DFT results

Compound  Symmetry  Case  Functional  Remark  Result
YZnAsO  R$\bar{3}$m, #166  (11$\bar{2}$0) slab, thickness t = 9.8 Å  DFT (PBEsol)  -  electron affinity 3.08 eV
SrPdP  P2$_{1}$3, #198  (001) slab, thickness t = 12.7 Å  BEEF-vdW  doubtful: it includes the strain energy of another functional's geometry  surface energy σ 0.92 J m⁻²
TiAl2  Pmmn  neutral H interstitial, 24-atom cell  r2SCAN meta-GGA  -  DOS within ~0.4 eV of E$_{F}$ 0.617 states/eV per atom
Rb2AgPS4  P-1  (001) surface, 10.1 Å film  PET-OMAD-S (machine-learned potential)  -  surface energy σ 0.14 J m⁻²
ordered Cs$_{0.25}$Rb$_{0.25}$Li$_{0.5}$Br  Imm2, #44  -  PET-OMAD-S (machine-learned potential)  -  v$_{t}$ (polycrystal) 1.411 km/s; elastic-constant Debye temperature T$_{D}$ 148.3 K
Co4PdNi3  C2/m  -  PET-OMat-S (machine-learned potential)  without LO-TO splitting  maximum zone-center phonon frequency (no LO-TO splitting) 298 cm-1
WAlO4  C2/m  Pb substituting for Al, 1 in 6  DFT-LDA  -  total spin moment per cell 0.999 Bohr magnetons; maximum atom-resolved spin moment 0.671 Bohr magnetons
MgCu2In  -  (110) film, about 11 Å thick, with Au for the outermost Cu  DFT (PBEsol)  -  average distance from each atom to its closest neighbor 2.700 Å; out-of-plane distance between the outermost atoms 9.699 Å; distance from a substituted site to the nearest host atom in the film 2.694 Å
Cu2Pd4AuSn  Amm2  -  DFT (PBEsol)  -  formation enthalpy -0.29 eV atom⁻¹
Li$_{2}$BaMg$_{2}$Si$_{2}$  R$\bar{3}$m, #166  gallium at the lithium position (Ga$_{Li}$), 1-in-14 replacement  BLYP  doubtful: it includes the strain energy of another functional's geometry  energy of substitution 0.47 eV
ordered Ba$_{0.5}$Sr$_{0.5}$PtGa  P$\bar{3}$m1, #164  -  DFT (PBEsol)  -  formation enthalpy -0.76 eV atom⁻¹
SiSTe  P2$_{1}$/c, #14  -  rev-vdW-DF2  -  formation enthalpy -0.35 eV atom⁻¹
RbKNaSb  F-43m  P substituting for Sb, 1 in 8  HSE06 hybrid DFT  -  calculated largest spacing between adjacent energy levels near the Fermi level 1.356 eV; calculated E$_{LUMO}$ − E$_{HOMO}$ 1.356 eV
ordered Si$_{0.5}$Ge$_{0.5}$S$_{2}$  P2$_{1}$, #4  -  r2SCAN+D3(BJ)  -  average distance d$_{avg}$ from Si to the 4 nearest atoms 2.134 Å; average distance d$_{avg}$ from Ge to the 4 nearest atoms 2.225 Å
WPdNi$_{4}$  F$\bar{4}$3m, #216  neutral nickel-on-palladium antisite (Ni$_{Pd}$), vs. pure elements, 24 atoms/cell  HSE06 hybrid DFT  doubtful: it includes the strain energy of another functional's geometry  defect formation enthalpy ΔH$_{f}$ 0.71 eV
ordered ZrSn$_{0.375}$Si$_{0.125}$Ge$_{0.5}$  Cm, #8  -  PET-OMat-S (machine-learned potential)  -  arithmetic mean of the Voigt and Reuss shear moduli 50.94 GPa; aggregate Young's modulus Y (VRH) 132.4 GPa; largest normal-mode wavenumber at the simulation cell's Brillouin-zone center 330.9 cm-1; ΔH$_{mix}$ relative to Zr$_{2}$SiGe (Pmc21) and Zr$_{2}$SnGe (Pmc21) 3.849 meV per atom; Poisson's ratio (Voigt–Reuss–Hill average) 0.299; v$_{L}$ (polycrystal) 5.000 km/s
Ca$_{2}$Pd$_{3}$Zn  R$\bar{3}$m, #166  neutral vacant zinc site (Va$_{Zn}$), supercell size: 24 atoms  DFT (PBEsol)  -  DOS within ~0.4 eV of E$_{F}$ 0.376 states/eV per atom
CaCoAsO$_{4}$F  C2/c, #15  -  DFT (PBEsol)  -  maximum atom-resolved spin moment 2.546 Bohr magnetons
LiFeSn2O6  C2/c  -  HSE06 hybrid DFT  not the ground state  volume per atom 12.1 Å³ per atom
Li$_{4}$BaBi$_{2}$  R$\bar{3}$m, #166  (10$\bar{1}$0) slab, thickness t = 5.6 Å  r2SCAN+D3(BJ)  doubtful: the cells may differ in a second way, such as a distortion that only some of them made, so their differences needn't come from the stated change  surface energy σ 0.70 J m⁻²
ordered Sn$_{0.1}$Ge$_{0.3}$Si$_{0.6}$  I$\bar{4}$m2, #119  boron at the silicon position (B$_{Si}$) (next to 2 Ge and 2 Si), 1-in-30 replacement  r2SCAN meta-GGA  doubtful  energy of substitution 0.85 eV
K$_{2}$PbSSe  P2$_{1}$/m, #11  -  MVS  -  m$_{h}$* (harmonic average over directions) 0.903 m_e
La$_{2}$Zn$_{6}$Ge$_{3}$  P$\bar{6}$2m, #189  (10$\bar{1}$0) slab, thickness t = 19.7 Å  DFT (PBEsol)  -  DOS within ~0.2 eV of E$_{F}$ 0.276 states/eV per atom
Zr$_{2}$Ni$_{2}$Si$_{3}$  P2$_{1}$/m, #11  titanium at the zirconium position (Ti$_{Zr}$) (9-fold site), 1-in-8 replacement  HSE06 hybrid DFT  -  energy of substitution 1.09 eV
ordered W$_{0.5}$Mo$_{0.5}$AlN$_{2}$  P3m1, #156  (11$\bar{2}$0) slab, thickness t = 7.5 Å  DFT-LDA  -  electron work function 4.16 eV
La$_{6}$IrNi  P$\bar{1}$, #2  -  PBEsol+DMFT  -  calculated energy band gap 0.00 eV
Hf$_{12}$ZrAl$_{3}$  P4/mmm, #123  neutral carbon in an interstitial position (C$_{i}$), vs. pure elements, 32 atoms/cell  r2SCAN meta-GGA  -  defect formation enthalpy ΔH$_{f}$ -1.23 eV
WPt$_{3}$Cu$_{2}$  P4/mmm, #123  -  PET-OMAD-S (machine-learned potential)  -  formation enthalpy -0.21 eV atom⁻¹
RbAmCO$_{5}$  P6$_{3}$/mmc, #194  neutral vacant oxygen site (Va$_{O}$) (3-fold site), vs. pure elements, 48 atoms/cell  r2SCAN meta-GGA  doubtful: it includes the strain energy of another functional's geometry  defect formation enthalpy ΔH$_{f}$ 4.52 eV
Mg$_{5}$Sb  Cmmm, #65  (100) slab, thickness t = 8.9 Å  DFT-LDA  -  electron work function 3.46 eV
Cu2HgSnS3Te  Cm  P substituting for S (site 2 of 2), 1 in 12  SevenNet-0 (machine-learned potential)  -  energy of substitution 0.68 eV
La$_{6}$GeTe$_{5}$  C2/m, #12  bromine at the tellurium position (Br$_{Te}$) (site 3 of 3), 1-in-15 replacement  HSE06 hybrid DFT  -  energy of substitution 0.65 eV